First-principles data

compound; space group; method; remark; mean electron mass [m_e]
Na2SrBiF; P4/mmm, No. 123; DFT (PBEsol); doubtful: the gap is so narrow that the bands may be inverted; 0.06